Computed values

Task: estimate the r²SCAN result for the (10-1) monoclinic hafnium(IV) nitride surface (space group P2/c).
Answer: surface energy per unit area 1.39 J/m²

Task: estimate the r2SCAN+rVV10 result for SnNbO4 (space group Cmmm).
Answer: magnetic moment per atom 0.00 μB per atom

Task: estimate the r²SCAN result for tetragonal W2Al (space group P4/nmm).
Answer: formation energy -0.06 eV atom⁻¹

Q: What does r2SCAN+rVV10 give for monoclinic K4SnS4 (space group P21) (spin polarisation off)?
A: The computed smallest direct gap is 2.73 eV.

Q: What does HSE06 give for cubic Sr3MgHfSi3O12 (space group Ia-3)?
A: The computed E_gap is 5.33 eV.

Q: What does r²SCAN give for tetragonal ZnBeO2 (space group I-42d)?
A: The formation energy is -2.26 eV atom⁻¹.

Q: What does RPBE give for the (101) orthorhombic LiNiCuZnSb2 surface (space group I212121) (remark: relaxed again to a volume 8% larger than its try's)?
A: The RPBE adsorption energy of H is -0.04 eV.

Q: What does r2SCAN+rVV10 give for the (100) surface of In5Bi3O (space group I4/mcm)?
A: The surface energy per unit area is 0.47 J/m².